Simulation summary

Compound, System, Functional, Remark, Work function Φ of the uncoated substrate [eV]
clean Ir(111) single-crystal surface, "ordered monolayer of the alcohol C18H38O (R-OH → RO* + ½ H2, R = octadecyl), 4.49 molecules per nm², 2 per cell", optB88-vdW on rev-vdW-DF2 geometries, not checked against measurements; noisy by about 0.05 eV, 5.77